Simulation summary

Within PET-OMAD-S (machine-learned potential), the indium aluminum phosphide In4AlP5 in R3m is found to have a bulk modulus of 69 GPa.

Al4HfZrC5 in R3m (at 1.5 GPa) was studied in DFT-LDA, where its change in volume equals -0.721 %.